Compound & Space group & Functional & Result \\
\hline
triclinic Al$_4$Mg$_5$N$_8$Zn & P1 & DFT (r2SCAN) & average distance between Zn and its 6 nearest neighbours 2.278 Å \\
monoclinic Cd$_2$CuGe$_2$O$_8$Zn & Pm & DFT-PBEsol & average distance between Zn and its 6 nearest neighbours 2.189 Å; average distance between Cu and its 6 nearest neighbours 2.162 Å \\